DFT results

| crystal | space group | system | method | total spin magnetic moment of the cell [μB] | largest local spin magnetic moment μ<sub>spin</sub> [μB] |
|---|---|---|---|---|---|
| K<sub>3</sub>AuSe<sub>2</sub> | R-3c | neutral V<sub>K</sub> defect, supercell size: 24 atoms | r2SCAN+D3(BJ) | 1 | 0.086 |